Simulation summary

compound, symmetry, theory, remark, ΔH_f [eV/atom]
CrS6Ta2, #162, HSE06+D3(BJ), doubtful: it includes the strain energy of another functional's geometry, -1.14
Bi2GeS4, #119, DFT-LDA, -, -0.34